When the Mo impurity on the (0001) surface of Ru [P63/mmc, hexagonal] (close-packed B step with a triangular microfacet, on unreconstructed stepped (01-19) with terraces averaging 10.5 Å wide between alternating A- and B-type steps, one Mo every 8.1 Å along the step) is calculated with r²SCAN+rVV10 on rescaled PBEsol geometries (remark: not checked against measurements), the step-edge binding energy Eb (most favourable terrace site to most favourable step site, positive for attraction to the step) is 0.17 eV, the change in step formation energy per unit length when Mo moves from a terrace site to a step site is -21 meV/Å, the log10 of the step-to-terrace site occupancy ratio (most stable site of each, dilute Boltzmann estimate at 25 °C) is 2.9, the log10 of the step-to-terrace site occupancy ratio (most stable site of each, dilute Boltzmann estimate at 200 °C) is 1.8 and the log10 of the step-to-terrace site occupancy ratio (most stable site of each, dilute Boltzmann estimate at 400 °C) is 1.3.
We ran ωB97M(2)//PBE0-D3(BJ) on the gas-phase reaction CuF → Cu + F and found that its bond dissociation enthalpy at 298 K is 409.7 kJ mol⁻¹.
When gaseous Te(NMe2)2 (name: bis(dimethylamido)tellurium) is calculated with binary-encounter-Bethe (BEB) theory on Hartree-Fock orbitals with an ωB97M-V threshold (remark: not checked against measurements), the peak value of the total electron ionisation cross-section Q_ion is 20.2 Å² and the electron energy E_max at peak ionization cross section is 70 eV.
We ran r2SCAN meta-GGA on an O atom (bonded to 4 Zn; 2.59 Å from the defect) at interstitial H (charge -1; as H on metal; nearest metals Zn at 1.7 Å, Zn at 1.9 Å, Zn at 2.3 Å, Zn at 2.6 Å and Zn at 3.1 Å) in amorphous In-Zn oxide (In:Zn = 1:5) (remark: not checked against measurements; a learned potential made the glass; usually not the lowest form at this charge; without the cell's charged background, about 0.2 eV higher per unit of positive charge; with the core hole its sign may differ) and found that its initial-state oxygen 1s core-electron binding energy minus its mean value in the film without defects is 0.02 eV and its initial-state O 1s core-level shift (CLS) from the same atom's binding energy in the pristine structure is -0.18 eV.
We ran r²SCAN+rVV10//rev-vdW-DF2 on cyclo[CH(SiCl)CHCHCHCH](ad) → Cp(ad) + SiCl(ad) on Ni2Si(100) (δ phase, Ni-terminated, b < a < c) (remark: not checked against measurements) and found that its reaction energy with each species adsorbed separately is 0.38 eV.
When interstitial O in a stack of orthorhombic Hf0.5Zr0.5O2 between TiN(111) electrodes (in the electrode, 2.6 Å from interface 1, 6.3×10¹³ cm⁻²) is calculated with HSE06 hybrid DFT (remark: one site in one model; only metastable here; run without spin; not checked against measurements), the E_f at the electrode's EF (O2 molecule reference) is 1.28 eV.
When a surface N atom (bonded to 2 H and Si, and to Hf of the adsorbate; donating an H bond to N; 0.2 Å above the adsorbate-free surface's top heavy atom) beside the adsorbed product of the step N-Hf(NMe2)3* + N2H4 → N-Hf(NMe2)2(NHNH2)* + HNMe2 (earlier: Hf(NMe2)4 binds at N-H and loses NMe2 as HNMe2) on β-Si3N4(0001) with 6.0 NH2 and 6.0 NH per nm² (coverage 0.67 per nm²) is calculated with r²SCAN on r²SCAN+rVV10 geometries (remark: the product may have lower forms), the Bader charge on N in the ground state is -1.67 e and the net Bader charge of the core-ionized nitrogen atom, core-hole charge included is -1.46 e.
We ran r2SCAN meta-GGA on interstitial O in amorphous InGaZnO4 (charge -1, with O bonded to In at 2.10 Å, Zn at 2.11 Å, In at 2.16 Å) (remark: a learned potential made the glass; a lower form of another sort isn't counted) and found that its AIM charge q(O) of that atom is -0.98 e.
When a free-standing (01-11) film of 6 cation layers cut from hexagonal (P-3m1) La2O3 (2×1 slab with H2O adsorbed on both sides, 3 per 55 Å² on each, indexed to a 3.9 × 3.9 × 6.1 Å cell) is calculated with r²SCAN+rVV10 (remark: not checked against measurements), the mean cation–anion bond length in cation layer 1 (numbered from the surface, average of the two faces) is 2.479 Å, the mean cation–anion bond length in cation layer 2 (numbered from the surface, average of the two faces) is 2.446 Å and the mean cation–anion bond length in cation layer 3 (numbered from the surface, average of the two faces) is 2.450 Å.
We ran r²SCAN on HSE06 geometries on Cr on Si's site in 4H-SiC [P63mc] (4H polytype, charge +1, spin 1/2, on the hexagonal site of Si, about C1 symmetry, nucleus: Si with 4 C at 1.87 to 1.91 Å, 3.11 Å from the atom with the most spin) (remark: the isotropic part lacks core polarization) and found that its isotropic hyperfine interaction with the ²⁹Si nucleus is -30.9 MHz and its anisotropic part b of the silicon-29 hyperfine interaction (where A∥ = a + 2b) is -2.46 MHz.
When Ge-doped β-Ga2O3 (C2/m, 8.33% of Ga sites substituted, 3.2×10²¹ cm⁻³) (neutral dopants periodically arranged on Cs sites with 4-fold oxygen coordination, undoped lattice constants from r2SCAN, SOC omitted) is calculated with r2SCAN meta-GGA (remark: the same calculation in HSE06 missed its lab check; another form is close in energy, and other methods may prefer it), the m*_opt along a (rigid-band model of the undoped host at the same electron density) is 0.625 m_0, the rigid-band optical effective mass of the undoped host along the b axis at the same electron density is 0.583 m_0 and the optical mass m*_opt normal to the ab plane (undoped host, rigid bands, same electron concentration) is 0.574 m_0.
When ZnEt2 adsorbed on bare Cu2O(111) (coverage 0.81 per nm², intact) is calculated with RPBE-D3//r²SCAN+rVV10 (remark: not checked against measurements; at best metastable, as a reacted form is lower in r2SCAN+rVV10), the adsorption energy (negative if bound) is -1.82 eV.
When a free-standing ZrO2 slab (parent phase: polar orthorhombic Pca21, orientation: (101), cation layers: 5) (polar axis [001], no adsorbates, faces labeled by the initial (as-cut) polarization direction) is calculated with one-shot HSE06 on r²SCAN+rVV10 orbitals and geometries (remark: not checked against measurements; the film left that phase as it relaxed, and what it became depends on the search), the surface excess energy per unit area relative to the parent crystal, averaged over both sides is 1.576 J m⁻² and the energy with respect to the bulk monoclinic (P21/c) phase is 791.8 meV per cation.
We ran r²SCAN+rVV10 on the band of the symmetric N-H stretch of weakly hydrogen-bonded NH2 bonded to Ga (6 modes per cell) on GaN(10-10) fully covered with Ga–NH2 and N–H groups (one adsorbate per top-layer Ga or N) (lateral cell size 1.0 nm²) (remark: rough for a hydrogen-bonded group) and found that its anharmonic frequency (Morse estimate) is 3222 cm^-1.
When tetragonal P42/nmc HfO2 with Mg substituting 3.12% of the cation sites and charge-compensating vacancies on 1.56% of the O sites (epitaxially strained to the (001) plane of the polar phase at -2% biaxial strain, in its own lowest-energy orientation, single Hf31MgO63 SQS) is calculated with r²SCAN+rVV10, the volume/cation is 32.63 Å^3 and the average in-plane normal stress, (σ1 + σ2)/2, tension positive is -4.4 GPa.
We ran scalar-relativistic LDA on a free pair of neutral nitrogen and hafnium atoms (ΔE = E_pair − ΣE_atom, lowest electronic state identified) (remark: not checked against measurements; lacks spin-orbit coupling, which matters here) and found that its interaction energy ΔE_int at 0.8 Å is 128.0 eV, its interaction energy ΔE_int at 0.9 Å is 71.12 eV, its interaction energy ΔE_int at 1 Å is 38.15 eV, its interaction energy ΔE_int at 1.1 Å is 19.02 eV, its interaction energy ΔE_int at 1.2 Å is 7.585 eV and its interaction energy ΔE_int at 1.3 Å is 0.614 eV.